{"formula": "B at the Σ9 (114)[1-10] symmetric tilt grain boundary in fcc Rh", "case": "one solute atom per 1.23 nm²", "xc": "r²SCAN", "remark": "not checked against measurements; the fracture surfaces are metastable; the host has moments that may be an artifact", "free-surface segregation energy from an interstitial site in bulk Rh (negative if bound) (solute at its most stable site on either fracture surface) [eV]": -1.24}